DFT results

Compound  System  Method  Remark  ¹⁷O C_Q [MHz]
a-InGaZnO₄ at a low density of 4.75 g/cm³  O atom (bonded to 1 In, 1 Ga and 2 Zn at 1.84 to 2.30 Å), defect-free, melt-quenched sample 3  r2SCAN with semicore states  such values missed their lab check; a learned potential made the glass; the sign means little, as η is near 1  -1.57